We ran HSE06 hybrid DFT on a Li_C center in diamond (carbon) (charge 0, spin 3/2, about C3v symmetry, nucleus: C with 4 C at 1.53 to 1.55 Å, 4.52 Å from the atom with the most spin, mean of 6 alike) and found that its isotropic HFCC for ¹³C is 8.81 MHz, its dipolar ¹³C hyperfine coupling constant T (A∥ = a_iso + 2T) is 1.72 MHz, its spin density integrated over the atom's Voronoi cell is 0.036 electrons, its atomic s spin population ρs (PAW sphere) is 0.004 electrons and its net p-electron spin within the atom's projector augmented-wave sphere is 0.024 electrons. We ran PBEsol on HSE06 geometries on Ga_Si-F_C in 4H-carborundum (space group P6_3mc) (4H polytype, charge +1, spin 1/2, on the hexagonal site of Si and the quasi-cubic site of C, about C1 symmetry, nucleus: C with 4 Si at 1.88 to 1.89 Å, 4.59 Å from the atom with the most spin) (remark: this charge is never the stable one) and found that its isotropic HFCC for ¹³C is 15.8 MHz, its dipolar ¹³C hyperfine coupling constant T (A∥ = a_iso + 2T) is 1.33 MHz and its spin density integrated over the atom's Voronoi cell is 0.015 electrons.